Task: estimate the DFT-LDA result for SnSi4C3Ge2 (space group Imm2).
Answer: density of states within about 0.2 eV of the Fermi level 0.168 states/eV per atom